DFT results

Ti5Ta4Pt (P4/mmm, #123) was studied in MACE-MPA-0 (machine-learned potential) (remark: without LO-TO splitting), where its maximum zone-center phonon frequency (no LO-TO splitting) equals 242 cm⁻¹.
Within PET-OMat-S (machine-learned potential), Rb2CuBrCl2I (Amm2) (remark: not the ground state; without LO-TO splitting) is found to have a maximum zone-center phonon frequency (no LO-TO splitting) of 292 cm⁻¹.
Within rVV10, CCl3F3Si (C2/m, #12) (at 1.5 gigapascals) (remark: without LO-TO splitting) is found to have a maximum zone-center phonon frequency (no LO-TO splitting) of 1140 cm⁻¹.
Sc4InSnC2 (P-6m2, #187) was studied in DFT (PBEsol) (remark: without LO-TO splitting), where its maximum zone-center phonon frequency (no LO-TO splitting) equals 544 cm⁻¹.
Within HSE06 hybrid DFT, Ag5Al2 (I4/mmm) (remark: without LO-TO splitting) is found to have a maximum zone-center phonon frequency (no LO-TO splitting) of 221 cm⁻¹.
BaZn2Bi2 (I4/mmm) was studied in MACE-MPA-0 (machine-learned potential) (remark: without LO-TO splitting), where its maximum zone-center phonon frequency (no LO-TO splitting) equals 186 cm⁻¹.
Within SevenNet-0 (machine-learned potential), CaTa2Sb2O11 (Cm, #8) (remark: without LO-TO splitting) is found to have a maximum zone-center phonon frequency (no LO-TO splitting) of 952 cm⁻¹.
AgSnSb (F-43m, #216) was studied in DFT (PBEsol) (remark: without LO-TO splitting), where its maximum zone-center phonon frequency (no LO-TO splitting) equals 113 cm⁻¹.